RPBE gives Ta at the symmetric tilt GB in hcp Ru with boundary plane (202̄1) and tilt axis [12̄10] (solute concentration per unit boundary area: 1.39 nm⁻²) (remark: the same calculation in r2SCAN missed its lab check) a lowest segregation energy E_seg,min with respect to the most stable solute site in bulk Ru (negative if bound) of -0.51 eV.